Simulation summary

According to r2SCAN+U shifted to the HSE06 gap, MgFe2PaO6 in No. 146 has a real part of the refractive index at 589 nm with the electric field perpendicular to c of 2.24 and a n (E ∥ c, λ = 589 nm) of 2.23. At the r2SCAN+rVV10 level, ZnGaAlTe3Se in No. 1 shows a VB1–VB2 splitting of 0.02 eV.